Simulation summary

1. ruthenium monosilicide in Pm-3m, Ag atom occupying a Si lattice site (Ag_{Si}), rich limits set by the pure elements or spontaneous vacancies, ignoring other compounds: RPBE on r2SCAN geometries (remark: not checked against measurements; may not be converged with the cell's size) solution energy (Ru-rich, Ag from bulk Ag) 1.79 eV, solution energy (Si-rich, Ag from bulk Ag) 2.27 eV